First-principles data

ZnO (zinc(II) oxide) (P6₃mc, no. 186), sodium on the zinc site at the (101̄0) inversion domain boundary (IDB*), charge state -1 by HSE06 on r2SCAN geometries (remark: not checked against measurements) → E_seg at the site nearest the fault plane, negative for binding -0.087 eV
gaseous YCp2, name: bis(cyclopentadienyl)yttrium by ωB97M-V//ωB97X-D3(BJ) (remark: spin-contaminated) → ΔE for anion relaxation from the neutral equilibrium structure -0.09 eV
bare RuAl(110), etch step NF3(g) → F (on 1 Ru) + NF2 (on 1 Ru) (NF3 breaking its N-F bond), 1.00 nm² cell by RPBE//r2SCAN+rVV10 (remark: not checked against measurements; its electronic state is in doubt; r2SCAN+rVV10's magnetism here may be an artefact) → ΔE_ads before reaction (negative if bound) -0.02 eV, reaction energy referenced to the separated reactants -1.91 eV
β-trisilicon tetranitride, As-for-Si substitution (As_Si), net magnetization 0 μB (q = -1), 1 μB (q = -2) by HISS (remark: it has rearranged away from the named sites; one charge is never the lowest (negative U); such values missed their lab check) → emission FWHM at 0 K for hole capture in charge state -2 0.61 eV
non-crystalline In–Ga–Zn oxide with [In]:[Ga]:[Zn] = 2:1:2, O atom (neighbours Zn at 2.10 Å (which has 6 O), In at 2.11 Å (6 O), In at 2.20 Å (5 O), In at 2.28 Å (6 O)), pristine, quenched model 4, 1 eV broadening, energies calibrated against the measured ZnO peak by LAK with a full core hole on r2SCAN geometries (remark: not checked against measurements; a learned potential made the glass) → O K-edge σ_abs at peak 1 of 5 0.82 Mb, σ_abs at O K-edge peak 2 of 5 0.79 Mb, absolute height of the 3rd of 5 oxygen K-edge absorption peaks 0.70 Mb, oxygen K-edge X-ray absorption cross section at peak 4 of 5 0.75 Mb, oxygen K-edge X-ray absorption cross section at peak 5 of 5 0.32 Mb
Ru5 cluster on W(110), lowest-energy non-flat-lying structure by r2SCAN+rVV10 → closest Ru···Ru contact within the cluster 2.46 Å, nearest-neighbor distance to a surface W atom 2.46 Å, total Bader charge of the cluster -1.56 e, Hirshfeld net spin population N↑ − N↓ of the cluster 1.0 μB, cluster–support adhesion energy, E_adh (gas-phase cluster fixed in the adsorbed geometry as reference, positive for binding) 17.09 eV
α-cristobalite SiO2(101) with 4.9 F per nm², ligand transfer F* + BBr3 → Br* + BFBr2, which hands Br to a top Si atom (originally bonded to 3 O and 1 F), 1.63 nm² cell by transition-state theory on HSE06-D3(BJ)//r2SCAN+rVV10 (remark: r2SCAN+rVV10 missed its lab check on barriers) → log10 of the reaction rate per free site (s⁻¹) from the gas at 1 Torr and 150 °C -11.9, log10 of the reaction rate per free site (s⁻¹) from the gas at 1 Torr and 250 °C -9.6, log10 of the reaction rate per free site (s⁻¹) from the gas at 1 Torr and 350 °C -8.0, log10 of the surface reaction rate constant in s⁻¹ at 150 °C, from the adsorbed state -4.8, log10 of the surface reaction rate constant in s⁻¹ at 250 °C, from the adsorbed state -1.7, log10 of the surface reaction rate constant in s⁻¹ at 350 °C, from the adsorbed state 0.5
amorphous In-Ga-Zn oxide (In:Ga:Zn = 1:3:6), mean spectrum of 32 random O atoms, defect-free, 1 eV broadening, energy scale calibrated to ZnO's measured peak by r2SCAN with half a core hole (remark: such values missed their lab check; a learned potential made the glass) → O K-edge absorption onset at a cross section of 0.25 Mb 532.18 eV, normalized first moment of the O K-edge XAS spectrum over 528–548 eV 538.94 eV, O K-edge absorption peak energy (single peak) 537.6 eV